Simulation summary

When BaMg2O3(100) surface [Immm] (slab thickness = 5.3 Å) is calculated with HSE06, the mean distance to the nearest neighbour is 2.094 Å, the distance between the film's outermost nuclei is 3.750 Å and the shortest distance between two atoms is 1.929 Å. When a neutral Cu vacancy in Pt2CuGa [I4/mmm] (32-atom cell, from the pure elements) is calculated with HSE06 (remark: doubtful: it includes the strain energy of another functional's geometry), the defect formation energy is 0.81 eV.